Calculations on 4H-SiC (space group P63mc) with r2SCAN+D3(BJ) yield an energy relative to the R3m phase of 0.10 meV atom⁻¹.

Calculations on BN (space group P-6m2) with PET-OMAD-S (machine-learned potential) (remark: doubtful: it includes the strain energy of another functional's geometry) yield an energy relative to the R3m phase of 1.03 meV atom⁻¹.